Crystal; Case; Functional; Remark; Result
reaction Ru(hfac)* + O* → Ru* + CF3C(O)2CHC(CF3)O* on Ru(0001); hfac: hexafluoroacetylacetonate; optB88-vdW//rev-vdW-DF2; this method puts whole depositions too far uphill; reaction energy (each species adsorbed separately) 1.06 eV
CCHCHC(CH)CHC* → CCHCHC(C)CHC* + H* on Rh(111); -; r²SCAN+rVV10//rev-vdW-DF2; "not checked against measurements; the slab's lower magnetic state isn't used"; reaction energy (each species adsorbed separately) -0.17 eV
CH2CH* → C2H2* + H* on Mo(111); -; RPBE//rev-vdW-DF2; not checked against measurements; reaction energy (each species adsorbed separately) -0.54 eV
TaI5(a) + Si(a) → TaI4(a) + SiI(a) on TaSi2(10-12) (Si-terminated); -; optB88-vdW//rev-vdW-DF2; this method puts whole depositions too far uphill; reaction energy (each species adsorbed separately) -0.92 eV
bare Co(0001); "reaction [C2H5O]* + HfCl4 → Cl* + [C2H5O]HfCl3 at a full inhibitor layer of ethanol (bound by EtOH → C2H5O* + ½ H2; 5.4 per nm²), 1.47 nm² cell"; optB88-vdW//r²SCAN+rVV10; not checked against measurements; "reaction energy (from the separated reactants to the adsorbed products) -1.05 eV; reaction energy (from the separated reactants to the separated products) -0.32 eV"
reaction Mo((CH3)3CN)2(N(CH3)2)2(NH2)* → Mo((CH3)3CN)2(N(CH3)2)2* + NH2* on Mo/N-terminated β-Mo2N(001); -; RPBE//rev-vdW-DF2; this method puts whole depositions too far uphill; reaction energy (each species adsorbed separately) -1.03 eV
CHCHO* fragmentation step giving HCO* + CH* on an Ir(111) slab; -; r²SCAN+rVV10//rev-vdW-DF2; not checked against measurements; reaction energy (each species adsorbed separately) -0.50 eV
bare W(110); "reaction HfCp(OMe)3 → C8H13HfO3* + H* (by C-H scission; HfCp(OMe)3 = (cyclopentadienyl)trimethoxohafnium) at a full inhibitor layer of acetylacetone (enol) (bound by Hacac → C5H7O2* + ½ H2; 2.7 per nm²), less one molecule per cell,, 1.48 nm² cell"; rev-vdW-DF2//r²SCAN+rVV10; "not checked against measurements; other bonds change too"; reaction energy (from the separated reactants to the adsorbed products) -2.73 eV
amorphous SiO2 surface with an OH density of 4.1 nm⁻²; "reaction O-H* + Ru(acac)3 → O-Ru(acac)2* + Hacac (Ru(acac)3 = tris(acetylacetonato)ruthenium) at a full inhibitor layer of acetic acid (bound by AcOH + OH* → C2H3O2* + H2O; 3.4 per nm²), A = 1.45 nm² per cell"; rev-vdW-DF2//r²SCAN+rVV10; "not checked against measurements; one patch of a glass that a learned potential made; the slab has a lower form"; "reaction energy (from the separated reactants to the adsorbed products) 0.81 eV; reaction energy (from the separated reactants to the separated products) 1.04 eV"
CH3NCH(O)O* → CH3NCHO* + O* on Cu(111); -; optB88-vdW//rev-vdW-DF2; not checked against measurements; reaction energy (each species adsorbed separately) -1.18 eV
CH3CH(CH2)NCHCNC(CH2)CH2* → CH3CH(CH2)NCHCNCCH2* + CH2* on Ni-terminated δ-Ni2Si(100) (b < a < c); -; rev-vdW-DF2; not checked against measurements; reaction energy (each species adsorbed separately) 0.95 eV
clean Si(001)-(2×1) apart from the reaction site; "reaction C2H5* → H* + C2H4(g) (β-hydride elimination; the group's β H atom goes to a surface Si atom that is two bonds from its site) at the two atoms of one dimer (Si-C2H5 and Si-H), A = 2.36 nm² per surface cell"; rev-vdW-DF2//r²SCAN+rVV10; "not checked against measurements; a state with two lone dangling bonds may have a lower, spin-polarized form"; "reaction energy (to the separated products) 1.96 eV; reaction energy (to the adsorbed products, before desorption) 1.28 eV; desorption energy of the gaseous product 0.68 eV"